r²SCAN+rVV10 gives Fe₄CaP₄ (P4/mmm, no. 123) a crystal density of 4.64 g/cc, an E_compound − E_competing phases of 151 meV/atom, a cohesive energy per atom of 4.49 eV per atom and a density of states at the Fermi level of 0.41 per eV per atom.
r2SCAN gives PtCuAg₂O₄ (P2/m, no. 10) a crystal density of 8.50 g/cc, an E_compound − E_competing phases of -7 meV/atom and a cohesive energy per atom of 3.84 eV per atom.
PBE predicts that PbSe (P63/m) has a crystal density of 6.47 g/cc, an E_compound − E_competing phases of 77 meV/atom and a cohesive energy per atom of 3.27 eV per atom. As measured, PbSe (Fm-3m) has a cohesive energy of 523 kJ/mol (heats of formation). As measured, PbSe (rock salt, Fm-3m) has a density of 8.26 g/cm³.
r2SCAN predicts that ZnCs₃H₅ (I4/mcm, no. 140) has a crystal density of 3.75 g/cc and a cohesive energy per atom of 2.01 eV per atom.
r2SCAN predicts that FeBaKH₇ (P4̄2₁m, no. 113) has a crystal density of 3.13 g/cc, an E_compound − E_competing phases of -26 meV/atom and a cohesive energy per atom of 2.73 eV per atom.
r²SCAN+rVV10 gives Rb2MnOsH6 (P-3m1) a crystal density of 4.43 g/cc, an E_compound − E_competing phases of 2 meV/atom and a cohesive energy per atom of 3.04 eV per atom.
PBEsol gives K2PH2 (Imm2) a crystal density of 1.58 g/cc.
r²SCAN+U gives VOsF₈ (P1̄, no. 2) a crystal density of 5.07 g/cc and an E_compound − E_competing phases of 56 meV/atom.
r2SCAN gives MoF3 (Pnma) a crystal density of 4.51 g/cc, an E_compound − E_competing phases of 14 meV/atom and a cohesive energy per atom of 4.65 eV per atom. In the lab, MoF3 (VF3 type, rhombohedral, R-3c) shows a density of 4.64 g/cm³ (powder, directly observed density, not X-ray).
r2SCAN gives Th3TlN (Pm-3m) a crystal density of 12.09 g/cc, an E_compound − E_competing phases of 38 meV/atom, a cohesive energy per atom of 5.69 eV per atom and a density of states at the Fermi level of 0.86 per eV per atom.
r2SCAN predicts that Rh₃NaB₂ (P6/mmm, no. 191) has a crystal density of 7.68 g/cc, an E_compound − E_competing phases of -44 meV/atom, a cohesive energy per atom of 5.35 eV per atom and a density of states at the Fermi level of 0.27 per eV per atom.
r2SCAN gives MoN (R3̄m, no. 166) a crystal density of 9.09 g/cc, a cohesive energy per atom of 5.63 eV per atom and a density of states at the Fermi level of 0.56 per eV per atom. Experiment gives MoN (hexagonal) a density of 9.18 g/cm³ (theoretical (full) density).
r2SCAN predicts that RuTiO₄ (Cmmm, no. 65) has a crystal density of 5.59 g/cc, an E_compound − E_competing phases of 62 meV/atom, a cohesive energy per atom of 5.92 eV per atom and a density of states at the Fermi level of 0.10 per eV per atom.
r2SCAN predicts that YMgCu (P-62m) has a crystal density of 4.59 g/cc, an E_compound − E_competing phases of 1 meV/atom, a cohesive energy per atom of 3.45 eV per atom and a density of states at the Fermi level of 0.77 per eV per atom.
r2SCAN gives tetragonal Nb₅Ge₃ a crystal density of 8.50 g/cc, an E_compound − E_competing phases of 13 meV/atom, a cohesive energy per atom of 6.02 eV per atom and a density of states at the Fermi level of 0.45 per eV per atom. Experiment gives Nb5Ge3 (I4/mcm) a density of 8.55 g/cm³ (W5Si3 type, X-ray density).
PBE gives CrMgO₄ (Cmcm, no. 63) a crystal density of 3.07 g/cc and a cohesive energy per atom of 5.18 eV per atom.
r2SCAN predicts that Ni₃Co₂V₄Si₃ (C2, no. 5) has a crystal density of 6.95 g/cc, an E_compound − E_competing phases of 40 meV/atom, a cohesive energy per atom of 5.14 eV per atom and a density of states at the Fermi level of 0.58 per eV per atom.
r2SCAN predicts that Li₇N₂F (P3̄m1, no. 164) has a crystal density of 1.80 g/cc, an E_compound − E_competing phases of 42 meV/atom and a cohesive energy per atom of 3.10 eV per atom.
r2SCAN gives MnLiH₃ (Pm3̄m, no. 221) a crystal density of 2.62 g/cc, a cohesive energy per atom of 2.51 eV per atom and a density of states at the Fermi level of 0.24 per eV per atom.
r2SCAN predicts that CrW₂B₅ (Amm2, no. 38) has a crystal density of 10.97 g/cc, a cohesive energy per atom of 6.58 eV per atom and a density of states at the Fermi level of 0.21 per eV per atom.
r2SCAN gives V3Mo2B6 (Cmmm) a crystal density of 6.76 g/cc, an E_compound − E_competing phases of 16 meV/atom, a cohesive energy per atom of 6.41 eV per atom and a density of states at the Fermi level of 0.50 per eV per atom.
r2SCAN gives ScTc (Pm-3m) (no spin) a crystal density of 7.03 g/cc, a cohesive energy per atom of 5.17 eV per atom and a density of states at the Fermi level of 1.37 per eV per atom.
r2SCAN predicts that PdCuO₂ (I4₁/amd, no. 141) has a crystal density of 7.20 g/cc, an E_compound − E_competing phases of 31 meV/atom, a cohesive energy per atom of 4.10 eV per atom and a density of states at the Fermi level of 0.20 per eV per atom.
r2SCAN predicts that Co₃Na₃Ge₂O₁₀ (Cm, no. 8) (NM calculation) has a crystal density of 4.78 g/cc and a cohesive energy per atom of 4.71 eV per atom.
r2SCAN predicts that KLaPdO3 (C2/m) has a crystal density of 5.75 g/cc, an E_compound − E_competing phases of -14 meV/atom and a cohesive energy per atom of 5.08 eV per atom.
PBE gives ZnMo₃Sc₂ (P6₃/mmc, no. 194) a crystal density of 6.86 g/cc, an E_compound − E_competing phases of 66 meV/atom, a cohesive energy per atom of 4.77 eV per atom and a density of states at the Fermi level of 1.21 per eV per atom.
PBE gives MgS (F4̄3m, no. 216) a crystal density of 2.02 g/cc, an E_compound − E_competing phases of 14 meV/atom and a cohesive energy per atom of 3.71 eV per atom. Experimentally, MgS (Fm-3m) has a cohesive energy of 739 kJ/mol (heats of formation). Experimentally, MgS (cubic, Fm-3m) has a density of 2.68 g/cm³ (theoretical density).
r2SCAN gives CsAsS2 (Cc) a crystal density of 3.20 g/cc, an E_compound − E_competing phases of 19 meV/atom and a cohesive energy per atom of 3.15 eV per atom.
r²SCAN+rVV10 predicts that ZnBaSbF (P4/nmm, no. 129) has a crystal density of 6.02 g/cc, an E_compound − E_competing phases of -27 meV/atom, a cohesive energy per atom of 3.93 eV per atom and a density of states at the Fermi level of 0.07 per eV per atom.
r2SCAN gives Al₈Ce (I4/mmm, no. 139) a crystal density of 3.56 g/cc, an E_compound − E_competing phases of 69 meV/atom, a cohesive energy per atom of 3.77 eV per atom and a density of states at the Fermi level of 0.70 per eV per atom.
r2SCAN predicts that V4C2N (P2/c) has a crystal density of 5.82 g/cc, a cohesive energy per atom of 6.34 eV per atom and a density of states at the Fermi level of 0.62 per eV per atom.
r²SCAN+rVV10 gives BeSiP2 (I-42d) a crystal density of 2.48 g/cc, an E_compound − E_competing phases of -153 meV/atom and a cohesive energy per atom of 4.40 eV per atom.